Computed values

Crystal  Symmetry  System  Functional  Remark  Formation energy per atom [eV atom⁻¹]  lab value
GeS  Fm-3m  -  PET-MAD-S 1.6 (machine-learned potential)  doubtful: it includes the strain energy of another functional's geometry  -0.2  GeS (Pnma): formation enthalpy = -69 kJ/mol (298 K)
Eu3La2Ir3Al2  I213  -  PBE+U  -  -0.5  -
Sr2TiTaO6  P4/mmm  -  DFT-r2SCAN  -  -3.3  -
LuSi2NbO8  I-4m2  -  DFT-r2SCAN  doubtful: it includes the strain energy of another functional's geometry  -3.2  -
TiGe2TaO6  Fm-3m  -  DFT-PBEsol  -  -2.0  -
CoZnO2  Cm  -  DFT-PBEsol  -  -1.0  -
LiGaSe2  I-42d  -  PBEsol+D3  doubtful: it includes the strain energy of another functional's geometry  -0.9  -
HgZn5O6  P3m1  -  DFT-PBE  -  -1.2  -
Ir2Cu3Al3  P-6m2  -  DFT-PBE  -  -0.3  -
WVGe2Si2  P4mm  -  DFT (LDA)  doubtful: it includes the strain energy of another functional's geometry  -0.3  -
V2CrCo6Ni3  R-3m  -  DFT-PBE  -  -0.1  -
MgCdZn2Se4  Pm  -  DFT-PBE  -  -0.8  -
InAlAsSb  Pmm2  -  PET-MAD-S 1.6 (machine-learned potential)  -  -0.3  -
Ag2CdGeO4  P-3m1  -  PBE+D3(BJ)  -  -0.6  -
Mo2S3Se  P3m1  -  optB88-vdW  -  -1.0  -
Cr3Si-type Ti3Hg  -  -  rSCAN  doubtful: it includes the strain energy of another functional's geometry  -0.1  -
TiMn4Fe3O12  Im-3  -  PBE+U  -  -1.8  -
CrNiSTe  P3m1  -  SevenNet-l3i5 (machine-learned potential)  doubtful: it relaxed to a cell whose proportions differ from the given one's by over 8%  -0.2  -
SbGaN2  P3m1  -  PBE+D2  doubtful: it includes the strain energy of another functional's geometry  0.2  -
Ag3Cu2NiSn2  Amm2  -  optB88-vdW  -  0.1  -
HfTaTi2Si4  Pmmm  -  DFT-r2SCAN  doubtful: it includes the strain energy of another functional's geometry  -0.4  -
Co4C2AsCl  P-6m2  -  SevenNet-0 (machine-learned potential)  doubtful: it relaxed to a cell whose proportions differ from the given one's by over 8%  0.1  -
NbS  P-6m2  -  MACE-MPA-0 (machine-learned potential)  -  -1.0  -
Li2TaNbO6  Pmm2  -  SCAN  doubtful: it includes the strain energy of another functional's geometry  -2.8  -
In6AlP7  R3m  -  DFT-PBE  -  -0.3  -
orthorhombic InS  -  initial symmetry Pnnm  DFT-PBE  doubtful: it includes the strain energy of another functional's geometry  -0.5  formation enthalpy = -138.1 kJ/mol (298.15 K)
In2AlGaS6  R3  -  MACE-MPA-0 (machine-learned potential)  -  -0.6  -
InGa2Al3P6  Cm  -  PET-MAD-S 1.6 (machine-learned potential)  -  -0.6  -
WTaS2Te2  Pm  -  PBE+D3(BJ)  -  -0.6  -
MnFe3Co2Ni2  Fmmm  -  DFT-r2SCAN  doubtful: it includes the strain energy of another functional's geometry  -0.1  -
Sb4As3I3  Cm  -  PBE+D3(BJ)  -  -0.1  -
CuInSe2  -  free-standing 2D crystal  DFT-PBE  -  -0.3  -